Compound & System & Theory & Remark & Result \\
\hline
(32-51) twin boundary in WC-type WC & - & PBEsol + spin-orbit coupling + Landauer transport & the same calculation in r2SCAN missed its lab check on pure metals' clean boundaries; a lower structure may exist & areal resistance 9.84 fΩ m²; mean electron reflection probability 73.0 %; ballistic Landauer conductance per unit area 0.07411 ×10¹⁵ S/m² \\
junction of two fcc Ir(111) electrodes with 3.5 Cl atoms per nm² between them & listed from the bottom up, close-packed rows parallel, the two leads twinned & r²SCAN + Landauer transport & this method missed its lab check on sharp joins of pure metals; an idealized interface & areal resistance 0.615 fΩ m²; mean electron reflection probability 53.8 %; ballistic Landauer conductance per unit area 0.8754 ×10¹⁵ S/m² \\
Σ35 (513)[11-2] symmetric tilt grain boundary in CsCl-type IrAl & - & PBEsol + Landauer transport & the same calculation in r2SCAN missed its lab check on pure metals' clean boundaries; may not be converged & areal resistance 7.39 fΩ m²; mean electron reflection probability 70.8 %; ballistic Landauer conductance per unit area 0.09579 ×10¹⁵ S/m² \\
asymmetric 40.5° grain boundary (5 -14 3)/(-5 -13 6) (Σ23) in bcc Ta & - & LAK + Landauer transport & the same calculation in r2SCAN missed its lab check & areal resistance 0.974 fΩ m²; ⟨R⟩ for electrons impinging from the (5 $\bar{1}$4 3) grain 62.0 %; ⟨R⟩ for electrons impinging from the ($\bar{5}$ $\bar{1}$3 6) grain 61.5 %; ballistic Landauer conductance per unit area 0.6340 ×10¹⁵ S/m² \\
Σ3 (111)[1-10] symmetric tilt grain boundary in bcc Mo & - & LAK + Landauer transport & the same calculation in r2SCAN missed its lab check & areal resistance 0.804 fΩ m²; mean electron reflection probability 48.3 %; ballistic Landauer conductance per unit area 0.6009 ×10¹⁵ S/m² \\
fcc Ag bicrystal boundary of Σ3 asymmetric tilt type, (771)∥(113), tilt axis [1$\bar{1}$0] & - & PBEsol + Landauer transport & the same calculation in r2SCAN missed its lab check & areal resistance 0.0956 fΩ m²; ⟨R⟩ for electrons impinging from the (771) grain 9.51 %; ⟨R⟩ for electrons impinging from the (113) grain 6.09 %; ballistic Landauer conductance per unit area 0.8164 ×10¹⁵ S/m² \\
asymmetric 21.8° grain boundary (1 -5 3)/(1 -17 5) (Σ21) in bcc W & - & LAK + Landauer transport & the same calculation in r2SCAN missed its lab check & areal resistance 1.57 fΩ m²; ⟨R⟩ for electrons impinging from the (1 $\bar{5}$ 3) grain 52.9 %; ⟨R⟩ for electrons impinging from the (1 $\bar{1}$7 5) grain 55.0 %; ballistic Landauer conductance per unit area 0.3437 ×10¹⁵ S/m² \\
Σ19 (532)[-111] symmetric tilt grain boundary in rock-salt TiN & - & LAK + Landauer transport & the same calculation in r2SCAN missed its lab check on pure metals' clean boundaries & areal resistance 1.28 fΩ m²; mean electron reflection probability 62.1 %; ballistic Landauer conductance per unit area 0.4861 ×10¹⁵ S/m² \\
[111] asymmetric tilt GB, 19.1°, ($\bar{1}$ 5 $\bar{4}$)/($\bar{1}$ 2 $\bar{1}$), in fcc Cu & - & PBEsol + Landauer transport & the same calculation in r2SCAN missed its lab check; a lower structure may exist; may depend on the cell's size; may not be converged & areal resistance 0.147 fΩ m²; ⟨R⟩ for electrons impinging from the ($\bar{1}$ 5 $\bar{4}$) grain 15.7 %; ⟨R⟩ for electrons impinging from the ($\bar{1}$ 2 $\bar{1}$) grain 13.2 %; ballistic Landauer conductance per unit area 0.9816 ×10¹⁵ S/m² \\
B20 CoSi(001) / 7 atomic planes of Ta-terminated rock-salt TaN(111) / B20 CoSi(001) junction & layers given from bottom to top, coincidence supercell of 5:12:5 surface cells, strain ≤ 2.7%, close-packed directions rotated by 7° then 7° from one crystal to the next & LDA + Landauer transport & the same calculation in r2SCAN missed its lab check on sharp joins of pure metals; an idealized interface; may not be converged; sensitive to the cell, as the crystal has few channels; its magnetic state is unsure & areal resistance 30.1 fΩ m²; mean electron reflection probability 71.2 %; ballistic Landauer conductance per unit area 0.02368 ×10¹⁵ S/m² \\
12.3 F atoms per nm² between two hcp Ru(0001) crystals & stack order bottom → top, close-packed rows ∥ & r²SCAN + Landauer transport & this method missed its lab check on sharp joins of pure metals; an idealized interface & areal resistance 3.35 fΩ m²; mean electron reflection probability 85.0 %; ballistic Landauer conductance per unit area 0.2541 ×10¹⁵ S/m² \\
the Σ9 (114)[1-10] symmetric tilt grain boundary in fluorite CoSi2 & - & LAK + Landauer transport & the same calculation in r2SCAN missed its lab check on pure metals' clean boundaries & areal resistance 1.64 fΩ m²; mean electron reflection probability 56.4 %; ballistic Landauer conductance per unit area 0.3446 ×10¹⁵ S/m² \\
the MnP-type NiSi(010) / 7 O atoms per nm² / MnP-type NiSi(010) junction & listed from the bottom up, close-packed rows parallel & r²SCAN + Landauer transport & this method missed its lab check on sharp joins of pure metals; an idealized interface & areal resistance 2.79 fΩ m²; mean electron reflection probability 60.9 %; ballistic Landauer conductance per unit area 0.2180 ×10¹⁵ S/m² \\
asymmetric 41.0° grain boundary (1 -11 7)/(3 -3 1) (Σ57) in CsCl-type RuAl & - & r²SCAN + Landauer transport & this method missed its lab check on pure metals' clean boundaries; a form of nearly equal energy has another resistance & areal resistance 1.34 fΩ m²; ⟨R⟩ for electrons impinging from the (1 $\bar{1}$1 7) grain 64.3 %; ⟨R⟩ for electrons impinging from the (3 $\bar{3}$ 1) grain 64.9 %; ballistic Landauer conductance per unit area 0.4820 ×10¹⁵ S/m² \\
hcp Os bicrystal boundary of symmetric tilt type, GB plane (11$\bar{2}$3), tilt axis [1$\bar{1}$00] & - & PBEsol + spin-orbit coupling + Landauer transport & the same calculation in r2SCAN missed its lab check & areal resistance 0.793 fΩ m²; mean electron reflection probability 52.3 %; ballistic Landauer conductance per unit area 0.6600 ×10¹⁵ S/m² \\
Si-terminated fluorite CoSi2(111) / MnP-type NiSi(010) junction & lower crystal first, 9:4 ratio of surface cells, max. strain 2.3%, 14° between close-packed directions of adjacent crystals & r²SCAN + Landauer transport & this method missed its lab check on sharp joins of pure metals; an idealized interface & areal resistance 2.30 fΩ m²; mean electron reflectivity (incidence from the lower CoSi$_2$) 67.9 %; R̄ for electrons incident from the upper NiSi 52.6 %; ballistic Landauer conductance per unit area 0.2619 ×10¹⁵ S/m² \\